We ran r²SCAN+rVV10 on an M-phase (P21/c) HfO$_2$ (111) film with 10 layers of metal ions and vacuum on both sides (bare) (remark: not checked against measurements; the k-mesh can miss a band edge) and found that its mean ionization potential (IP) of the top and bottom surfaces is 7.18 eV, its mean electron affinity of the two faces is 2.79 eV and its calculated E$_g$ (counting any surface states) is 4.39 eV.

When an unsupported 5-cation-layer ZrO$_2$ (101) slab cleaved from the tetragonal P42/nmc phase (indexed on a 3.6 × 3.6 × 5.2 Å cell, at -3% biaxial strain, bare) is calculated with one-shot HSE06 on r²SCAN+rVV10 orbitals and geometries (remark: this method missed its lab check; the k-mesh can miss a band edge), the bulk-referenced ionization potential (average of the two surfaces) is 8.57 eV.

When a free-standing (100) film of 8 cation layers cut from rock salt (Fm-3m) MgO (2×2 cell, with 2 HF taken up on each face per 35 Å² cell) is calculated with one-shot HSE06 on r²SCAN+rVV10 orbitals and geometries (remark: not checked against measurements; sensitive to the arrangement of H; the k-mesh can miss a band edge), the mean ionization potential (IP) of the top and bottom surfaces is 7.38 eV, the mean electron affinity of the two faces is 1.48 eV and the calculated E$_g$ (counting any surface states) is 5.90 eV.

When an unsupported 7-cation-layer Hf$_{0.5}$Zr$_{0.5}$O$_2$ (112) slab cleaved from the tetragonal P42/nmc phase (indexed on a 3.6 × 3.6 × 5.2 Å cell, Hf and Zr in alternate planes, bare) is calculated with one-shot HSE06 on r²SCAN+rVV10 orbitals and geometries (remark: not checked against measurements; the film left that phase as it relaxed, and what it became depends on the search; the k-mesh can miss a band edge), the mean ionization potential (IP) of the top and bottom surfaces is 7.26 eV, the mean electron affinity of the two faces is 2.08 eV and the calculated E$_g$ (counting any surface states) is 5.19 eV.

When a free-standing (001) film of 6 cation layers cut from polar orthorhombic (Pca21) HfO2 (polar axis c, 1×2 cell, with 2 × (OH⁻ added on the positive face and H⁺ added on the negative face), doped with 1 Mg for Hf and 1 O vacancy per 52 Å² cell, dopants in the middle layers) is calculated with one-shot HSE06 on r²SCAN+rVV10 orbitals and geometries (remark: not checked against measurements; the doped film is only metastable; sensitive to the arrangement of H; the k-mesh can miss a band edge), the surface ionization energy at the positive end of the polarization is 7.43 eV, the ionisation energy I of the surface with negative bound charge is 6.37 eV, the electron affinity E$_{vac}$ − E$_C$ on the side with positive bound polarization charge is 2.35 eV, the electron affinity of the negative polar surface is 1.29 eV and the calculated E$_g$ (counting any surface states) is 5.08 eV.

When an unsupported (100) thin film of β-phase (C2/m) Ga$_2$O$_3$ with a thickness of 6 cation layers (indexed on a 12.2 × 3.0 × 5.8 Å cell, 2×1 cell, with 2 H2O taken up on each face per 35 Å² cell) is calculated with one-shot HSE06 on r²SCAN+rVV10 orbitals and geometries (remark: this method missed its lab check; sensitive to the arrangement of H; the k-mesh can miss a band edge), the ionization energy from the bulk VBM at the surface with the higher vacuum level is 7.27 eV and the bulk-referenced IP of the surface with the lower vacuum energy is 6.86 eV.

When a freestanding (11-20)-oriented film of wurtzite AlN (P63mc, 3 cation layers thick) (bare) is calculated with HSE06 on r²SCAN+rVV10 geometries (remark: not checked against measurements; the k-mesh can miss a band edge), the mean ionization potential (IP) of the top and bottom surfaces is 6.02 eV, the mean electron affinity of the two faces is 2.79 eV and the calculated E$_g$ (counting any surface states) is 3.23 eV.

When a free-standing (001) film of 6 cation layers cut from polar orthorhombic (Pca21) ZrO2 (polar axis c, 1×2 cell, with 2 × (OH⁻ added on the positive face and H⁺ added on the negative face), doped with 1 Si for Zr per 53 Å² cell, dopants in the outermost cation layer at the polarization's negative face) is calculated with r²SCAN+rVV10 (remark: not checked against measurements; sensitive to the arrangement of H; the k-mesh can miss a band edge), the surface ionization energy at the positive end of the polarization is 6.77 eV, the ionisation energy I of the surface with negative bound charge is 6.82 eV, the electron affinity E$_{vac}$ − E$_C$ on the side with positive bound polarization charge is 2.66 eV, the electron affinity of the negative polar surface is 2.71 eV and the calculated E$_g$ (counting any surface states) is 4.11 eV.